EAM (force field) gives Ni<sub>2</sub>PtPdFe<sub>2</sub>Co<sub>2</sub> in P2/m a mixing enthalpy with respect to P2/m CoFePdNi and P2/m CoFePtNi of 12.00 meV/atom.